{"compound": "cubic BAs", "space_group": "F4̄3m", "system": "in tension along [100], other stresses relaxed", "method": "HSE06 on r2SCAN geometries", "remark": "the same calculation in r2SCAN missed its lab check", "ideal tensile strength (estimated at r2SCAN's peak strain) [GPa]": 56.2}
{"compound": "transfer of C₂H₄ from adsorbed Cu(C₂H₄) to the Cu(111) surface, leaving a Cu adatom", "method": "r2SCAN+rVV10//rev-vdW-DF2", "remark": "this method puts whole depositions too far uphill", "reaction energy (each species adsorbed separately) [eV]": 0.59}
{"compound": "MoF₆(ads) → MoF₅(ads) + F(ads) on Si-terminated tetragonal MoSi₂(112)", "method": "rev-vdW-DF2", "remark": "the saddle is mainly another motion than the bond's breaking", "Mo-F distance in the transition state (breaking bond) [Å]": 3.31, "magnitude of the transition state's imaginary frequency (rigid slab) [cm-1]": 39, "net Bader charge on the adsorbate in the transition state [e]": -1.64, "zero-point correction to the forward barrier [eV]": -0.01}
{"compound": "the gas-phase ion-pair formation e⁻ + ZnMe → Zn⁺ + CH3⁻ + e⁻", "method": "PBE0-D3(BJ)//ωB97X-D3(BJ)", "remark": "not checked against measurements", "thermochemical threshold energy at 0 K [eV]": 10.07}